Calculated properties

Crystal	Space group	Case	Theory	Remark	Result
WZrO$_{4}$	I4$_{1}$/amd, no. 141	neutral Ne interstitial, simulation box of 24 atoms	HSE06	-	density of states N(E) averaged over approximately E$_{F}$ ± 0.4 eV 0.285 states/eV per atom
Ti$_{4}$Zr$_{2}$HfN$_{7}$	R3m, no. 160	Pb incorporated on the Ti sublattice (site 1 of 4), doped with 25% lead	PBEsol	-	density of states N(E) averaged over approximately E$_{F}$ ± 0.4 eV 0.273 states/eV per atom
Ag2CuSiS4	I-4	-	rVV10	-	density of states N(E) averaged over approximately E$_{F}$ ± 0.4 eV 0.573 states/eV per atom
Au$_{6}$ZrMg	C2/m, no. 12	Ti incorporated on the Zr sublattice, 1 in every 4 substituted	PBEsol	-	density of states N(E) averaged over approximately E$_{F}$ ± 0.4 eV 0.386 states/eV per atom
La2AsBi	R-3m	Sn substituting for Bi, 1 in 7	PBEsol	-	density of states N(E) averaged over approximately E$_{F}$ ± 0.4 eV 0.363 states/eV per atom
CuCa$_{2}$SrBa	P2/m, no. 10	La incorporated on the Ba sublattice, 1 in every 6 substituted	r2SCAN	-	density of states N(E) averaged over approximately E$_{F}$ ± 0.4 eV 0.989 states/eV per atom
GaCo$_{2}$Hf	P6$_{3}$/mmc, no. 194	W incorporated on the Hf sublattice, doped with 25% tungsten	r²SCAN+rVV10	-	density of states N(E) averaged over approximately E$_{F}$ ± 0.4 eV 0.980 states/eV per atom
Pd$_{3}$NaSi$_{2}$	Imm2, no. 44	-	r²SCAN+SOC	-	density of states N(E) averaged over approximately E$_{F}$ ± 0.4 eV 0.226 states/eV per atom
MgGa2	I4/mmm	Zn substituting for Mg, 1 in 9	HSE12	-	density of states N(E) averaged over approximately E$_{F}$ ± 0.4 eV 0.331 states/eV per atom
Sn$_{8}$La$_{2}$Mg	Cmmm, no. 65	Ga incorporated on the Sn sublattice (site 2 of 3), 1 in every 24 substituted	HSE12s	doubtful: it relaxed to a cell whose proportions differ from the given one's by over 8%	density of states N(E) averaged over approximately E$_{F}$ ± 0.4 eV 0.447 states/eV per atom
ordered ScSe$_{0.8}$S$_{0.2}$	Immm, no. 71	neutral Se vacancy (site 2 of 2), simulation box of 30 atoms	PBEsol	-	density of states N(E) averaged over approximately E$_{F}$ ± 0.4 eV 0.592 states/eV per atom
Pt$_{2}$SnTiSe$_{8}$	P3m1, no. 156	-	optB88-vdW	-	density of states N(E) averaged over approximately E$_{F}$ ± 0.4 eV 0.272 states/eV per atom
La2Rh3Au	R-3m	-	HSE06	-	density of states N(E) averaged over approximately E$_{F}$ ± 0.4 eV 0.524 states/eV per atom
Ni$_{3}$Pt$_{3}$Fe$_{7}$Mn	P4mm, no. 99	Zn incorporated on the Fe sublattice (site 6 of 7), doped with 14.3% zinc	BLYP	-	density of states N(E) averaged over approximately E$_{F}$ ± 0.4 eV 0.934 states/eV per atom; spin polarisation in the vicinity of the Fermi level -34.83 %; total spin moment per cell 21.66 Bohr magnetons; maximum spin magnetic moment on a single atom 2.899 Bohr magnetons
V$_{3}$Ag$_{2}$S$_{6}$Te	P$\bar{6}$2m, no. 189	-	HSE12	-	density of states N(E) averaged over approximately E$_{F}$ ± 0.4 eV 0.292 states/eV per atom
Al$_{5}$NiRu$_{4}$	P4/mmm, no. 123	Fe incorporated on the Ni sublattice, 1 in every 4 substituted	PBEsol	-	density of states N(E) averaged over approximately E$_{F}$ ± 0.4 eV 0.674 states/eV per atom; spin polarisation in the vicinity of the Fermi level -3.14 %; maximum spin magnetic moment on a single atom 1.004 Bohr magnetons
Nb$_{3}$Al$_{4}$C$_{6}$	R$\bar{3}$m, no. 166	neutral C vacancy (next to 3 Al and 3 Nb), simulation box of 52 atoms	r2SCAN	-	density of states N(E) averaged over approximately E$_{F}$ ± 0.4 eV 0.248 states/eV per atom
Al$_{5}$InN$_{5}$As	P3m1, no. 156	C incorporated on the N sublattice (site 1 of 5), 1 in every 15 substituted	vdW-DF3-opt1	-	density of states N(E) averaged over approximately E$_{F}$ ± 0.4 eV 0.066 states/eV per atom
Zn	R$\bar{3}$m, no. 166	-	HLE17	-	density of states N(E) averaged over approximately E$_{F}$ ± 0.4 eV 0.271 states/eV per atom
In$_{2}$CuCa	Cmcm, no. 63	Zr incorporated on the Ca sublattice, 1 in every 8 substituted	r2SCAN	-	density of states N(E) averaged over approximately E$_{F}$ ± 0.4 eV 0.340 states/eV per atom
InZr$_{6}$Hf	P4/mmm, no. 123	neutral In vacancy, simulation box of 32 atoms	HSE12	-	density of states N(E) averaged over approximately E$_{F}$ ± 0.4 eV 0.842 states/eV per atom
Bi2Te3-type In$_{2}$Te$_{3}$	R$\bar{3}$m, no. 166	Ge incorporated on the In sublattice, 1 in every 14 substituted	r²SCAN+D3(BJ)	-	density of states N(E) averaged over approximately E$_{F}$ ± 0.4 eV 0.306 states/eV per atom
Zn$_{2}$Pt$_{7}$Sr$_{3}$	C2/m, no. 12	neutral native Zn interstitial, simulation box of 48 atoms	r²SCAN+SOC	-	density of states N(E) averaged over approximately E$_{F}$ ± 0.4 eV 0.403 states/eV per atom
Ni$_{3}$PtRu$_{3}$Ge$_{4}$	P3m1, no. 156	neutral Ru antisite on the Ge site (8-fold site), simulation box of 33 atoms	BEEF-vdW	-	density of states N(E) averaged over approximately E$_{F}$ ± 0.4 eV 0.800 states/eV per atom
Pt$_{2}$TaS$_{2}$Se$_{4}$	P3m1, no. 156	neutral Ta antisite on the Pt site (next to 3 S and 3 Se), simulation box of 36 atoms	r²SCAN+rVV10	-	density of states N(E) averaged over approximately E$_{F}$ ± 0.4 eV 0.363 states/eV per atom
Al$_{4}$Zn$_{3}$Ba	P4/mmm, no. 123	Ga incorporated on the Al sublattice, 1 in every 16 substituted	HSE06	-	density of states N(E) averaged over approximately E$_{F}$ ± 0.4 eV 0.287 states/eV per atom
BiInNi$_{2}$	P$\bar{6}$m2, no. 187	Ge incorporated on the Bi sublattice (site 1 of 2), 1 in every 9 substituted	PBEsol	-	density of states N(E) averaged over approximately E$_{F}$ ± 0.4 eV 0.637 states/eV per atom
Al$_{4}$IrCaSi$_{2}$	P4/mmm, no. 123	Ni incorporated on the Si sublattice, 1 in every 8 substituted	PBEsol	-	density of states N(E) averaged over approximately E$_{F}$ ± 0.4 eV 0.284 states/eV per atom
Ta$_{2}$ZrBa$_{3}$O$_{9}$	P4/mmm, no. 123	neutral native Zr interstitial, simulation box of 30 atoms	AM05	-	density of states N(E) averaged over approximately E$_{F}$ ± 0.4 eV 0.258 states/eV per atom
AlNbZrC	P6$_{3}$mc, no. 186	-	r²SCAN+SOC	-	density of states N(E) averaged over approximately E$_{F}$ ± 0.4 eV 0.337 states/eV per atom
Al$_{3}$PtW$_{2}$	R$\bar{3}$m, no. 166	-	AM05	-	density of states N(E) averaged over approximately E$_{F}$ ± 0.4 eV 0.402 states/eV per atom
ordered YAs$_{0.75}$Sb$_{0.25}$	Cmmm, no. 65	-	PBEsol	-	density of states N(E) averaged over approximately E$_{F}$ ± 0.4 eV 0.147 states/eV per atom